{"compound": "gaseous AlCl(OEt)", "system": "name: chloro(ethoxo)aluminium", "method": "ωB97M-V//ωB97X-D3(BJ)", "remark": "not checked against measurements", "vertical ionization energy [eV]": 8.41, "first adiabatic ionization energy [eV]": 7.06, "electron affinity at the fixed neutral geometry [eV]": 1.53, "AEA [eV]": 2.08, "vertical electron detachment energy of the anion [eV]": 2.54}
{"compound": "alpha-quartz SiO2", "space_group": "P3221", "system": "Cu on Si's site, charge -1, spin 1, about C2 symmetry, nucleus: O with 1 Si at 1.59 Å and 1 Cu at 1.82 Å, 1.82 Å from the atom with the most spin, mean of 2 alike", "method": "DD-PBE0 on HSE06 geometries", "isotropic ¹⁷O hyperfine constant A_iso [MHz]": -37.5, "¹⁷O axial hyperfine parameter b with A∥ = a + 2b [MHz]": -16.2, "nuclear quadrupole coupling constant of ¹⁷O [MHz]": -5.85, "site spin magnetisation (Voronoi-cell integration) [electrons]": 0.207}
{"compound": "hydroxylated α-Al2O3(0001), with 15.3 bridging OH per nm²", "system": "Cl atom (no bond to the surface; accepting 3 H bonds from O) of reacted HCl (split into Cl (with no bond to the surface) and H (on O)), coverage 0.73 per nm²", "method": "r2SCAN ΔSCF on r2SCAN+rVV10 geometries", "remark": "its lab check passed, but had no case like this; other products may be lower", "EB(Cl 2p3/2) (adsorbate-free surface E_vac = 0, calibrated to one experimental line) [eV]": 201.84}
{"compound": "surface reaction C2H5* → CH3* + CH2* on the N termination of ε-phase TaN(10-11)", "method": "harmonic transition-state theory on RPBE//rev-vdW-DF2", "log₁₀ of the forward rate constant kf (s⁻¹) at 200 °C": 1.1, "log₁₀ of the forward rate constant kf (s⁻¹) at 300 °C": 3.3, "log₁₀ of the forward rate constant kf (s⁻¹) at 400 °C": 4.9, "log10 of the reverse rate coefficient in s⁻¹ per surface site at 300 °C, for unit coverages of the reacting species": -3.5}